Calculated properties

With WC, we obtain for the (110) surface plane of Sn5Te6 in C2/m (12.4 Å film) a N(E) within ~0.2 eV of EF of 0.510 states/eV per atom.
With r2SCAN, we obtain for the (11-20) surface plane of La2CoSi in R3m (10.1 Å film) a N(E) within ~0.2 eV of EF of 0.785 states/eV per atom.
With TM, we obtain for a (11-20)-oriented film of palladium monotelluride (about 10 Å thick) a N(E) within ~0.2 eV of EF of 0.578 states/eV per atom.
Calculations on the (110) surface plane of MoCu4 in I4/mmm (7.2 Å film) with SG4 yield a N(E) within ~0.2 eV of EF of 0.608 states/eV per atom.
With PBEsol, we obtain for a (110)-oriented film of Zr2NbIn (about 12 Å thick, with Sn for the outermost In) a N(E) within ~0.2 eV of EF of 1.213 states/eV per atom.
With r2SCAN, we obtain for the (10-10) surface of NiSn3 in P63/m (12.2 Å film) a N(E) within ~0.2 eV of EF of 0.415 states/eV per atom.
Calculations on the (11-20) surface plane of CoNi3 in R-3m (7.3 Å film) with PBEsol yield a N(E) within ~0.2 eV of EF of 1.434 states/eV per atom, a spin polarisation in the vicinity of the Fermi level of -75.26 % and a highest spin magnetic moment among all atomic sites of 1.944 μB.
With TM, we obtain for ZrNb3Al2C2 in P3m1 a N(E) within ~0.2 eV of EF of 0.395 states/eV per atom.